According to r2SCAN+rVV10 with HSE06 band edges, CaMnO3(010) deposited on cubic C(100) has a valence band offset of CaMnO3 with respect to C of -0.04 eV and a conduction band offset of CaMnO3 with respect to C of -3.43 eV. At the r2SCAN with HSE06 band edges level, ErSi on Si(001), with segregated Hf (remark: this method failed its lab check; 4f levels left out) shows an electron injection barrier of 0.39 eV and a hole injection barrier of 0.72 eV. At the r2SCAN+rVV10 level, Fd-3m ZnGa2O4(100) on I4/mmm Ba3In2O6(001) shows an interfacial work of separation of 1.53 J m-2, a minimum distance across the interface d_min of 1.83 Å and a dipole potential step across the interface of 1.81 eV. According to r2SCAN+rVV10 with HSE06 band edges, La2O2S(01-11) deposited on SrHfO3(001) has a valence band offset of La2O2S with respect to SrHfO3 of 0.88 eV and a conduction band offset of La2O2S with respect to SrHfO3 of -0.78 eV. According to DFT (r2SCAN), Bi3Ti/SiO2 (remark: a learned potential made the glass) has a gate electrode EWF of 4.058 eV, a work function of the separated electrode of 4.104 eV and a W_sep (unrelaxed) of 0.043 J m-2. According to DFT (r2SCAN), largely disordered Sr3Rh on amorphous HfO2 with 7 O/nm² between them (remark: a learned potential made the glass; this method failed its lab check) has a gate electrode EWF of 3.347 eV. According to DFT (r2SCAN), amorphous SiO2/largely crystalline HfO2 with an oxide layer of U, at 3.6×10¹⁴ cations/cm² (remark: a learned potential made the glass; this method failed its lab check) has a threshold-voltage change (ΔV_TH) of -0.295 V, an extra thickness of 2.065 Å and an energy difference ΔE per cation relative to the parent oxide crystal of 0.389 eV. According to r2SCAN+rVV10 with HSE06 band edges, CaGeN2(110) deposited on rhombohedral Al2O3(11-23) has a valence band offset of CaGeN2 with respect to Al2O3 of 1.85 eV and a conduction band offset of CaGeN2 with respect to Al2O3 of -2.34 eV. According to r2SCAN with HSE06 band edges, Ti3Cu4 on Ga2AsP(001) (remark: this method failed its lab check) has an electron injection barrier of 0.83 eV and a hole injection barrier of 0.98 eV. According to r2SCAN+rVV10 with HSE06 band edges, the VN(100)/SrIn2O4(100) interface (remark: this method failed a lab check: a barrier's change between two metals on one substrate) has an electron injection barrier of 0.24 eV and a hole injection barrier of 3.25 eV. At the r2SCAN+rVV10 with HSE06 band edges level, Gd3BiO3(100) deposited on GaAs(110) (remark: 4f levels left out) shows a valence band offset of Gd3BiO3 with respect to GaAs of 1.37 eV and a conduction band offset of Gd3BiO3 with respect to GaAs of 0.68 eV. At the HSE06 with spin–orbit coupling level, the junction between Ge and Hg0.0625Zn0.75Cd0.1875S0.25Se0.75 on a (110) Ge substrate (remark: this method failed a lab check: barrier for electrons) shows a conduction band offset of Hg0.0625Zn0.75Cd0.1875S0.25Se0.75 with respect to Ge of -0.210 eV.